DFT results

orthorhombic Au14 Cr1 Ge1 (Amm2, No. 38) by DFT (r2SCAN) => formation energy 0.03 eV per atom
Cs2CeAcSe4 (P2/m) by r²SCAN+rVV10 => formation energy -2.06 eV per atom
monoclinic Ba6 Br3 I1 Rh2 (C2/m, No. 12) by r²SCAN+rVV10 => formation energy -1.34 eV per atom
SrMnSi2O6 (C2/c) by r²SCAN+U => formation energy -3.04 eV per atom